When VPtTe4 in P2/m (+1.5% biaxial strain in the (100) plane) is calculated with PBE+D3(BJ), the magnetic moment per atom is 0.3 μB per atom.
When GaMn<sub>3</sub> in #223 (-0.5% uniaxial strain along [111]) is calculated with r2SCAN, the magnetic moment per atom is 2.9 μB per atom. When unstrained GaMn3 (D0_22, I4/mmm) is measured, the saturation moment per atom is 0.1 μB.